Calculated properties

transition-state theory on HSE06-D3(BJ)//r²SCAN+rVV10 gives the reaction O-H* + MoO2Cl2 → O-MoO2Cl* + HCl (first ligand exchange) on hydroxylated (0001) surface of wurtzite-type ZnO, bearing 5.6 bridging OH groups per square nanometre (A = 1.08 nm² per surface cell) (remark: r2SCAN+rVV10 missed its lab check on barriers; a higher saddle may lie on the way; a more strongly bound state lies off this path; other bonds change too; the polar slab has an unscreened field; the products lie above the transition state) a log10 of the rate coefficient in s⁻¹ for crossing the barrier out of the adsorbed state at 100 °C of -5.9, a log10 of the rate coefficient in s⁻¹ for crossing the barrier out of the adsorbed state at 200 °C of -1.8, a log10 of the rate coefficient in s⁻¹ for crossing the barrier out of the adsorbed state at 300 °C of 0.9 and a log10 of the rate coefficient in s⁻¹ for crossing the barrier out of the adsorbed state at 400 °C of 2.8.

transition-state theory on r²SCAN+rVV10 predicts that the reaction N2H4 → NH2* + NH2* (dissociative adsorption) on pristine W(110) surface (A = 1.13 nm² per surface cell) (remark: this method missed its lab check on barriers) has a log10 of the rate coefficient in s⁻¹ for crossing the barrier out of the adsorbed state at 100 °C of 9.5, a log10 of the rate coefficient in s⁻¹ for crossing the barrier out of the adsorbed state at 200 °C of 10.3, a log10 of the rate coefficient in s⁻¹ for crossing the barrier out of the adsorbed state at 300 °C of 10.9 and a log10 of the rate coefficient in s⁻¹ for crossing the barrier out of the adsorbed state at 400 °C of 11.3.

transition-state theory on RPBE//r²SCAN+rVV10 gives the reaction H* + H* → H2(g) (recombinative desorption) at neighbouring atoms of two dimers in one row (Ge-H and Ge-H) on otherwise clean Ge(001)-2×1 in which one Sb atom replaces the first atom's dimer partner (A = 2.56 nm² per surface cell) (remark: r2SCAN+rVV10 missed its lab check on barriers) a lg(k/s⁻¹) at 300 °C of 1.7, a lg(k/s⁻¹) at 400 °C of 3.5 and a lg(k/s⁻¹) at 500 °C of 4.7.

transition-state theory on r²SCAN+rVV10 gives the reaction HfCl4 → HfCl3* + Cl* (dissociative adsorption) on bare rutile SnO2(110) (A = 1.29 nm² per surface cell) (remark: this method missed its lab check on barriers; sensitive to the slab's thickness; the saddle may be that of another motion) a log10 of the rate coefficient in s⁻¹ for crossing the barrier out of the adsorbed state at 100 °C of 6.5, a log10 of the rate coefficient in s⁻¹ for crossing the barrier out of the adsorbed state at 200 °C of 7.9, a log10 of the rate coefficient in s⁻¹ for crossing the barrier out of the adsorbed state at 300 °C of 8.9 and a log10 of the rate coefficient in s⁻¹ for crossing the barrier out of the adsorbed state at 400 °C of 9.5.

transition-state theory on ωB97M-V//r²SCAN+rVV10 predicts that the reaction N-H* + SiH3(NSi2H6) → N-SiH3* + disilazane (first ligand exchange) on β-Si3N4(0001) with 6.0 surface NH2 and 6.0 surface NH species per square nanometre (A = 1.50 nm² per surface cell) (remark: r2SCAN+rVV10 missed its lab check on barriers; a higher saddle may lie on the way; a lower path may exist) has a log10 of the rate coefficient in s⁻¹ for crossing the barrier out of the adsorbed state at 300 °C of 1.9 and a log10 of the rate coefficient in s⁻¹ for crossing the barrier out of the adsorbed state at 400 °C of 3.2.

transition-state theory on HSE06-D3(BJ)//r²SCAN+rVV10 gives the reaction O-H* + SiMe3Cl → O-SiMe2Cl* + CH4 (first ligand exchange) on OH-terminated α-cristobalite SiO2(101), 4.9 single SiOH/nm² (A = 1.63 nm² per surface cell) (remark: r2SCAN+rVV10 missed its lab check on barriers; a lower path may exist; other bonds change too) a log10 of the rate coefficient in s⁻¹ for crossing the barrier out of the adsorbed state at 300 °C of -4.4 and a log10 of the rate coefficient in s⁻¹ for crossing the barrier out of the adsorbed state at 400 °C of -2.0.

transition-state theory on HSE06-D3(BJ)//r²SCAN+rVV10 predicts that the reaction Si2H6(g) → Si2H5* + H* (dissociative adsorption) at the two atoms of one dimer (bare Si and bare Si) on clean Si(001)-2×1, with one Ge atom in the nearest like top site that isn't bonded to the site (2.36 nm² cell) (remark: r2SCAN+rVV10 missed its lab check on barriers) has a log10 of the rate coefficient in s⁻¹ for crossing the barrier out of the adsorbed state at 1000 °C of 10.6.

transition-state theory on RPBE//r²SCAN+rVV10 gives the etch step (*Si)2(*SiH)Si(OH) + H2O(g) + H2O(g) → (*Si)2Si(OH)2 + *SiH2 + H2O(g) (H2O breaking the Si-Si dimer bond, with a second H2O as the proton's relay) on silicon (100)-(2×1) whose dimers each hold one OH and one hydrogen, with all OH on the same side of the row (surface area of 1.18 nm² per cell) (remark: r2SCAN+rVV10 missed its lab check on barriers; a higher saddle may lie on the way) a log10 of the unimolecular rate constant in s⁻¹ at 25 °C, adsorbed state to transition state of -20.9, a log10 of the unimolecular rate constant in s⁻¹ at 250 °C, adsorbed state to transition state of -6.8 and a log10 of the unimolecular rate constant in s⁻¹ at 600 °C, adsorbed state to transition state of 0.6.

transition-state theory on r²SCAN+rVV10 predicts that the reaction OMe* → H2C=O* + H* (ligand's decomposition on a metal; following MeOH → OMe* + H) on pristine Mo(110) surface (A = 1.12 nm² per surface cell) has a lg(k/s⁻¹) at 100 °C of 3.0, a lg(k/s⁻¹) at 200 °C of 5.1, a lg(k/s⁻¹) at 300 °C of 6.4 and a lg(k/s⁻¹) at 400 °C of 7.4.

transition-state theory on ωB97M-V//r²SCAN+rVV10 gives the reaction O-TaCl4* + H2O → O-TaCl3(OH)* + HCl (co-reactant's ligand exchange; following O-H* + TaCl5 → O-TaCl4* + HCl; the grafted Ta is bonded to one O and one OH of the surface) on amorphous InGaZnO4 with 6.9 OH per nm² (1.16 nm² cell) (remark: r2SCAN+rVV10 missed its lab check on barriers; a higher saddle may lie on the way; one patch of a glass that a learned potential made; other bonds change too) a log10 of the rate coefficient in s⁻¹ for crossing the barrier out of the adsorbed state at 100 °C of -2.6, a log10 of the rate coefficient in s⁻¹ for crossing the barrier out of the adsorbed state at 200 °C of 1.0, a log10 of the rate coefficient in s⁻¹ for crossing the barrier out of the adsorbed state at 300 °C of 3.3 and a log10 of the rate coefficient in s⁻¹ for crossing the barrier out of the adsorbed state at 400 °C of 5.0.

transition-state theory on r²SCAN+rVV10 gives the reaction Cl* + H* → HCl(g) (recombinative desorption) at the two atoms of one dimer (Si-Cl and Si-H) on H-covered silicon (001) surface with 2×1 periodicity, apart from the reaction site, containing one subsurface Ga atom just under the reaction site (A = 2.36 nm² per surface cell) (remark: this method missed its lab check on barriers) a lg(k/s⁻¹) at 400 °C of -2.9, a lg(k/s⁻¹) at 600 °C of 0.8, a lg(k/s⁻¹) at 800 °C of 3.2 and a lg(k/s⁻¹) at 1000 °C of 4.8.

transition-state theory on HSE06-D3(BJ)//r²SCAN+rVV10 gives the reaction Ge2H6(g) → GeH3* + GeH3* (dissociative adsorption) at the two atoms of one dimer (bare Ge and bare Ge) on otherwise H-terminated Si0.75Ge0.25(001)-(2×1), coherently strained to Si (−1.0% strain) (A = 2.36 nm² per surface cell) (remark: r2SCAN+rVV10 missed its lab check on barriers; one random arrangement of the alloy) a log10 of the rate coefficient in s⁻¹ for crossing the barrier out of the adsorbed state at 800 °C of 8.4 and a log10 of the rate coefficient in s⁻¹ for crossing the barrier out of the adsorbed state at 1000 °C of 9.0.

transition-state theory on rev-vdW-DF2//r²SCAN+rVV10 predicts that the reaction O-Hf(NEtMe)3* → O-HfH(NEtMe)2* + MeN=CHMe (β-hydride elimination; following O-H* + Hf(NEtMe)4 → O-Hf(NEtMe)3* + HNEtMe; the grafted Hf is bonded to two O of the surface) on hydroxylated (-111) surface of monoclinic HfO2, bearing 2.3 terminal and 2.3 bridging OH groups per square nanometre (A = 1.31 nm² per surface cell) (remark: not checked against measurements; the products lie above the transition state) has a lg(k/s⁻¹) at 100 °C of -11.3, a lg(k/s⁻¹) at 200 °C of -6.1, a lg(k/s⁻¹) at 300 °C of -2.8 and a lg(k/s⁻¹) at 400 °C of -0.4.

transition-state theory on RPBE//r²SCAN+rVV10 gives the ligand transfer O* + SiF4 → O-SiF3* + F*, which hands F to a top Al atom (originally bonded to 3 O) on adsorbate-free α-Al2O3(0001) (surface area of 1.37 nm² per cell) (remark: not checked against measurements; the saddle may be that of another motion) a log10 of the unimolecular rate constant in s⁻¹ at 150 °C, adsorbed state to transition state of 8.8, a log10 of the unimolecular rate constant in s⁻¹ at 250 °C, adsorbed state to transition state of 9.6 and a log10 of the unimolecular rate constant in s⁻¹ at 350 °C, adsorbed state to transition state of 10.1.

transition-state theory on RPBE//r²SCAN+rVV10 gives the reaction N-H* + AlCl3 → N-AlCl2* + HCl (first ligand exchange) on AlN(10-10), with one NH2 on each top Al and one H on each top N (0.93 nm² cell) (remark: r2SCAN+rVV10 missed its lab check on barriers; the products lie above the transition state) a log10 of the rate coefficient in s⁻¹ for crossing the barrier out of the adsorbed state at 100 °C of 7.6, a log10 of the rate coefficient in s⁻¹ for crossing the barrier out of the adsorbed state at 200 °C of 8.7, a log10 of the rate coefficient in s⁻¹ for crossing the barrier out of the adsorbed state at 300 °C of 9.5 and a log10 of the rate coefficient in s⁻¹ for crossing the barrier out of the adsorbed state at 400 °C of 10.0.

transition-state theory on rev-vdW-DF2//r²SCAN+rVV10 predicts that the reaction Et* + H* → C2H6 (ligand's removal by adsorbed hydrogen; following C2H6 → Et* + H*) on pristine Rh(111) surface (A = 0.99 nm² per surface cell) (remark: not checked against measurements; its electronic state is in doubt; r2SCAN+rVV10's magnetism here may be an artefact) has a lg(k/s⁻¹) at 100 °C of 6.2, a lg(k/s⁻¹) at 200 °C of 7.9, a lg(k/s⁻¹) at 300 °C of 8.9 and a lg(k/s⁻¹) at 400 °C of 9.7.

transition-state theory on HSE06-D3(BJ)//r²SCAN+rVV10 predicts that the reaction O-H* + Si2Cl6 → O-Si(SiCl3)Cl2* + HCl (first ligand exchange; SiCl3 = trichlorosilyl) on OH-terminated β-Ga2O3(010) with 5.8 terminal OH/nm² plus 5.8 bridging OH/nm² (A = 1.37 nm² per surface cell) (remark: r2SCAN+rVV10 missed its lab check on barriers; a lower path may exist) has a log10 of the rate coefficient in s⁻¹ for crossing the barrier out of the adsorbed state at 100 °C of 11.3, a log10 of the rate coefficient in s⁻¹ for crossing the barrier out of the adsorbed state at 200 °C of 11.6, a log10 of the rate coefficient in s⁻¹ for crossing the barrier out of the adsorbed state at 300 °C of 11.7 and a log10 of the rate coefficient in s⁻¹ for crossing the barrier out of the adsorbed state at 400 °C of 11.9.

transition-state theory on RPBE//r²SCAN+rVV10 gives the reaction NMe2* → NMe* + CH3* (ligand's decomposition on a metal; following HNMe2 → NMe2* + H) on bare Ru(0001) (1.01 nm² cell) (remark: a lower path may exist) a lg(k/s⁻¹) at 100 °C of -5.5, a lg(k/s⁻¹) at 200 °C of -1.5, a lg(k/s⁻¹) at 300 °C of 1.1 and a lg(k/s⁻¹) at 400 °C of 2.9.

transition-state theory on rev-vdW-DF2//r²SCAN+rVV10 predicts that the reaction Cl* + H* → HCl(g) (recombinative desorption) at neighbouring atoms of two dimers in one row (Si-Cl and C-H) on otherwise H-covered Si(001)-2×1 (2.36 nm² cell) (remark: r2SCAN+rVV10 missed its lab check on barriers; a higher saddle may lie on the way; a lower path may exist; other bonds change too; the products lie above the transition state; the saddle may be that of another motion; the surface rearranged as it relaxed) has a lg(k/s⁻¹) at 400 °C of -8.7, a lg(k/s⁻¹) at 600 °C of -3.1, a lg(k/s⁻¹) at 800 °C of 0.3 and a lg(k/s⁻¹) at 1000 °C of 2.7.

transition-state theory on RPBE//r²SCAN+rVV10 predicts that the reaction H* + H* → H2(g) (recombinative desorption) at two bonded surface atoms (Ga-H and As-H) on otherwise clean GaAs(110) surface (A = 1.35 nm² per surface cell) (remark: r2SCAN+rVV10 missed its lab check on barriers; a higher saddle may lie on the way) has a lg(k/s⁻¹) at 400 °C of 4.1, a lg(k/s⁻¹) at 550 °C of 5.7 and a lg(k/s⁻¹) at 700 °C of 6.9.

transition-state theory on r²SCAN+rVV10 predicts that the reaction MoO2Cl2 → MoO2Cl* + Cl* (dissociative adsorption) on bare monoclinic WO3(001) (1.08 nm² cell) (remark: this method missed its lab check on barriers) has a log10 of the rate coefficient in s⁻¹ for crossing the barrier out of the adsorbed state at 100 °C of 6.1, a log10 of the rate coefficient in s⁻¹ for crossing the barrier out of the adsorbed state at 200 °C of 7.2, a log10 of the rate coefficient in s⁻¹ for crossing the barrier out of the adsorbed state at 300 °C of 8.0 and a log10 of the rate coefficient in s⁻¹ for crossing the barrier out of the adsorbed state at 400 °C of 8.5.

transition-state theory on rev-vdW-DF2//r²SCAN+rVV10 predicts that the etch step *ReBr + *Br → ReBr2(g) (the Re is an adatom, and takes Br from the terrace) on Re(0001) with a terrace Br coverage of 3.8 nm⁻² (surface area of 1.05 nm² per cell) (remark: not checked against measurements; a higher saddle may lie on the way; the products lie above the transition state) has a log10[k(25 °C)/s⁻¹] for crossing the barrier of 5.8, a log10[k(250 °C)/s⁻¹] for crossing the barrier of 8.7 and a log10[k(600 °C)/s⁻¹] for crossing the barrier of 10.3.

transition-state theory on HSE06-D3(BJ)//r²SCAN+rVV10 gives the reaction Si2H6(g) → SiH3* + SiH3* (dissociative adsorption) at the two atoms of one dimer (bare Si and bare Si) on Si(001) 2×1 surface, H-terminated away from the reaction site, with one Sn atom in the nearest top-layer site of the same kind not bonded to the reaction site (A = 2.36 nm² per surface cell) (remark: r2SCAN+rVV10 missed its lab check on barriers) a log10 of the rate coefficient in s⁻¹ for crossing the barrier out of the adsorbed state at 800 °C of 10.3 and a log10 of the rate coefficient in s⁻¹ for crossing the barrier out of the adsorbed state at 1000 °C of 10.7.